DFT results

With BEEF-vdW, we obtain for Ti₄CoAl₃ [Cm, No. 8] a DOS within ~0.4 eV of EF of 0.989 states/eV per atom.